First-principles data

compound  space group  system  measured  method  result
Hg₂MgTe₆Zn₃  Pmm2, #25  -  -  DD-r2SCANH  calculated minimum direct energy gap 1.499 eV
baddeleyite-type O₂Ti  P2₁/c, #14  -  O2Ti (anatase, I41/amd): smallest direct gap = 3.5 eV  GW (G0W0@r2SCAN)  calculated minimum direct energy gap 3.857 eV
ordered In₀.₈Al₀.₂P₀.₈Sb₀.₂  Imm2, #44  pressure: 2 GPa  -  HSEsol  calculated minimum direct energy gap 1.072 eV; median optical transition energy 4.647 eV
CaPbTeO6  P312  -  -  hybrid DFT (HSE06)  calculated minimum direct energy gap 3.645 eV; harmonic average of the effective mass of holes over crystal directions 4.829 mₑ